Os2Al3 (I4/mmm), Os on Al's site, the 4e Al site | PBEsol (remark: it's magnetic in only some functionals) | local magnetic moment of the Os defect atom, positive when parallel to the cell's total moment: 0.00 μ_B